crystal & system & functional & remark & result \\
\hline
amorphous In-Ga-Zn oxide (In:Ga:Zn = 5:1:6) & O atom (bonded to 1 In and 3 Zn; 3.49 Å from the defect) at interstitial H (charge -1; as a hydroxyl; nearest metals Ga at 2.4 Å, In at 2.5 Å, Ga at 2.5 Å, Zn at 2.6 Å and Zn at 2.6 Å) & r²SCAN & such values missed their lab check; a learned potential made the glass; it may ionize in a larger cell; metals trap two of the electrons, and in HSE06 such forms are almost never as stable as charge +1; includes a lasting rearrangement of the glass & oxygen-17 quadrupolar coupling C_Q -4.60 MHz; asymmetry η$_Q$ of the quadrupole coupling tensor 0.77 \\
a-InGaZnO (In:Ga:Zn = 1:3:6) & O atom (bonded to 1 In and 2 Ga at 1.83 to 2.31 Å), defect-free, melt-quenched sample 8 & HSE06 on r2SCAN geometries & such values missed their lab check; a learned potential made the glass & oxygen-17 quadrupolar coupling C_Q 5.58 MHz \\
amorphous In-Ga mixed oxide with a molar In-to-Ga ratio of 3:1 & O atom (bonded to 4 In at 2.07 to 2.29 Å), defect-free, melt-quenched sample 8 & HSE06 on r2SCAN geometries & such values missed their lab check; a learned potential made the glass & oxygen-17 quadrupolar coupling C_Q 2.27 MHz \\
amorphous In-Ga mixed oxide with a molar In-to-Ga ratio of 1:5 & O atom (bonded to 1 In and 2 Ga; 2.91 Å from the defect) at an O vacancy (charge +2; the missing O was bonded to 1 In and 2 Ga; nearest metals Ga at 2.1 Å, Ga at 2.4 Å, In at 2.5 Å, Ga at 3.6 Å and Ga at 3.6 Å) & HSE06 on r2SCAN geometries & such values missed their lab check; a learned potential made the glass; includes a lasting rearrangement of the glass & oxygen-17 quadrupolar coupling C_Q 4.45 MHz \\
amorphous In-Ga oxide (In:Ga = 1:2) & O atom (bonded to 2 In and 1 Ga at 1.80 to 2.16 Å), defect-free, quenched sample 4 & r²SCAN & such values missed their lab check; a learned potential made the glass & oxygen-17 quadrupolar coupling C_Q 4.30 MHz; asymmetry η$_Q$ of the quadrupole coupling tensor 0.36 \\
a-InGaZnO (In:Ga:Zn = 1:4:1) & O atom (bonded to 1 In and 2 Ga at 1.81 to 2.09 Å), defect-free, melt-quenched sample 8 & HSE06 on r2SCAN geometries & such values missed their lab check; a learned potential made the glass & oxygen-17 quadrupolar coupling C_Q 4.80 MHz \\
amorphous Ga-Zn mixed oxide with a molar Ga-to-Zn ratio of 2:1 & O atom (bonded to 2 Ga; to 3 Ga without the defect; 3.73 Å from the defect) at interstitial H (charge -1; as a hydroxyl; nearest metals Zn at 2.3 Å, Ga at 2.4 Å, Ga at 2.5 Å, Zn at 2.6 Å and Ga at 3.3 Å) & r²SCAN & such values missed their lab check; a learned potential made the glass; it may ionize in a larger cell; metals trap two of the electrons & oxygen-17 quadrupolar coupling C_Q 6.25 MHz; asymmetry η$_Q$ of the quadrupole coupling tensor 0.36 \\
amorphous Ga-Zn mixed oxide with a molar Ga-to-Zn ratio of 1:1 & O atom (bonded to 3 Zn; 3.08 Å from the defect) at an O vacancy holding one H (charge +1; as H on metal; the missing O was bonded to 2 Ga and 1 Zn; nearest metals Ga at 1.8 Å, Zn at 2.0 Å, Ga at 2.8 Å, Ga at 3.5 Å and Ga at 3.6 Å) & HSE06 on r2SCAN geometries & such values missed their lab check; a learned potential made the glass & oxygen-17 quadrupolar coupling C_Q 3.21 MHz \\
amorphous In-Ga-Zn oxide (In:Ga:Zn = 2:1:2) & O atom (bonded to 2 In and 2 Zn; 3.37 Å from the defect) at interstitial H (charge +1; as a hydroxyl; nearest metals In at 2.6 Å, Zn at 2.7 Å, In at 2.7 Å, Ga at 2.7 Å and In at 3.0 Å) & r²SCAN & such values missed their lab check; a learned potential made the glass & oxygen-17 quadrupolar coupling C_Q -1.14 MHz; asymmetry η$_Q$ of the quadrupole coupling tensor 0.52 \\
a-InGaZnO (In:Ga:Zn = 3:2:1) & O atom (bonded to 3 In and 1 Zn; 2.98 Å from the defect) at an O vacancy (charge +2; the missing O was bonded to 1 In and 2 Ga; nearest metals Ga at 1.7 Å, In at 2.3 Å, Ga at 2.9 Å, Ga at 3.0 Å and In at 3.5 Å) & LAK on r2SCAN geometries & such values missed their lab check; a learned potential made the glass; the sign means little, as η is near 1 & oxygen-17 quadrupolar coupling C_Q -1.79 MHz \\
low-density a-InGaZnO$_4$ (ρ = 4.75 g/cm³) & O atom (bonded to 2 In, 1 Ga and 1 Zn; 3.10 Å from the defect) at an O vacancy with one H 4.1 Å away (charge +1; as H on metal; the missing O was bonded to 2 Ga and 1 Zn; the metals nearest to the vacant site are Zn at 2.0 Å, Ga at 2.5 Å, Ga at 3.3 Å, In at 3.6 Å and In at 3.7 Å) & LAK on r2SCAN geometries & such values missed their lab check; a learned potential made the glass; includes a lasting rearrangement of the glass; the sign means little, as η is near 1 & oxygen-17 quadrupolar coupling C_Q 3.04 MHz \\
amorphous In-Zn mixed oxide with a molar In-to-Zn ratio of 2:1 & O atom (bonded to 3 In; 3.03 Å from the defect) at an O vacancy (charge +2; the missing O was bonded to 2 In and 1 Zn; nearest metals In at 2.1 Å, Zn at 2.4 Å, In at 3.0 Å, Zn at 3.0 Å and In at 3.2 Å) & r²SCAN & such values missed their lab check; a learned potential made the glass; includes a lasting rearrangement of the glass & oxygen-17 quadrupolar coupling C_Q 4.56 MHz; asymmetry η$_Q$ of the quadrupole coupling tensor 0.28 \\